Calculated properties

Task: estimate the TASK on r²SCAN geometries result for 4H-SiC (P63mc) with Ga on 1.56% of the C sites (7.6×10²⁰ cm⁻³) (periodic array of neutral dopants, site beside 4 Si (hexagonal), at the undoped r2SCAN lattice, site symmetry 3m, no spin-orbit coupling) (remark: not checked against measurements; another form is close in energy, and other methods may prefer it).
Answer: calculated mean energy of the minority-spin Ga p level in the gap (above the valence band edge) 1.19 eV, calculated bottom of the minority-spin Ga p level in the gap (above the valence band edge) 0.88 eV, calculated top of the minority-spin Ga p level in the gap (above the valence band edge) 1.55 eV, filling of the minority-spin Ga p level in the gap 67 % and share on Ga of the minority-spin Ga p level in the gap 31 %

Task: estimate the r2SCAN result for Ga-doped 4H-SiC (P6₃mc, 3.0×10²¹ cm⁻³, 6.25% of C sites substituted) (r2SCAN cell dimensions of the dopant-free crystal, periodic neutral dopants, h site 4-fold coordinated by Si, local point group 3m, spin-orbit effects excluded) (remark: not checked against measurements; another form is close in energy, and other methods may prefer it; the valence band edge is ill-defined).
Answer: calculated mean energy of the minority-spin Ga p level in the gap (above the valence band edge) 0.39 eV, calculated bottom of the minority-spin Ga p level in the gap (above the valence band edge) -0.68 eV, calculated top of the minority-spin Ga p level in the gap (above the valence band edge) 1.04 eV, filling of the minority-spin Ga p level in the gap 100 % and share on Ga of the minority-spin Ga p level in the gap 32 %